First-principles data

## NH$_2$/NH-terminated amorphous Si$_3$N$_4$ (4.3 NH$_2$/nm², 4.3 NH/nm²), tetrakis(dimethylamido)hafnium adsorbed on a full inhibitor layer of 2,2,6,6-tetramethyl-3,5-heptanedione (enol) (bound by Hthd + NH2* → C11H19O2* + NH3; 1.7 per nm²), 1.16 nm² cell
transition-state theory on ωB97M-V//r2SCAN+rVV10 results
remark: not checked against measurements; one patch of a glass that a learned potential made; the slab has a lower form; with estimated vibrations
log10 of the rate constant of molecular desorption in s⁻¹ (150 °C): 11.0
log10 of the rate constant of molecular desorption in s⁻¹ (250 °C): 12.5